DFT results

rhodium cluster (n = 5) on a bare alpha-phase Al₂O₃(0001) substrate, most favorable adsorption geometry found, cluster unreacted with the surface by rev-vdW-DF2 (remark: the same calculation in r2SCAN+rVV10 missed its lab check; the flat form isn't level) -> average adatom–adatom binding energy per atom of the cluster, isolated-adatom reference (positive = attractive) 1.66 eV, reaction energy for cluster(N) → cluster(N−1) + isolated adatom, all adsorbed 2.18 eV, E_form per atom (vs. bulk metal) 2.15 eV, cohesive energy per atom of the adsorbed cluster, including its bonding to the surface, vs. free atoms (positive = bound) 3.96 eV, fragmentation energy, N → 3 + 2 atoms, both fragments adsorbed 3.63 eV
Cu_4 on clean ZrN(100), most favorable adsorption geometry found, cluster unreacted with the surface by RPBE (remark: the same calculation in r2SCAN+rVV10 missed its lab check; the flat form isn't level) -> average adatom–adatom binding energy per atom of the cluster, isolated-adatom reference (positive = attractive) 0.42 eV, reaction energy for cluster(N) → cluster(N−1) + isolated adatom, all adsorbed 0.86 eV, E_form per atom (vs. bulk metal) 0.81 eV, cohesive energy per atom of the adsorbed cluster, including its bonding to the surface, vs. free atoms (positive = bound) 2.23 eV, fragmentation energy, N → 2 + 2 atoms, both fragments adsorbed 1.29 eV